{"compound": "IrCo4Ag3", "space_group": "P3m1", "method": "r2SCAN meta-GGA", "net magnetic moment [μB per atom]": 0.99}
{"compound": "Fe6HfGe6", "space_group": "P6/mmm", "system": "biaxial ε_∥ = -1.6%, (10-10) plane", "method": "SCAN", "net magnetic moment [μB per atom]": 0.99}